Calculations on LaMg5Sb9Se9S11 (space group P1) with HSE06 hybrid DFT yield a calculated direct gap E_g^dir of 2.25 eV and a calculated E_g^SOC of 2.00 eV.
With HSE06 hybrid DFT, we obtain for BaTh2GeNb2O12 (space group C2/c, #15) a calculated direct gap E_g^dir of 5.31 eV.
With HSE06 hybrid DFT, we obtain for NaLiTlBi (space group P4/nmm, #129) a calculated direct gap E_g^dir of 0.47 eV.
Calculations on Th3GeO8 (space group P4/nbm, #125) with HSE06 hybrid DFT yield a calculated direct gap E_g^dir of 6.07 eV, a density of 9.16 g/cm³ and an energy above the convex hull of competing phases of 24 meV atom⁻¹.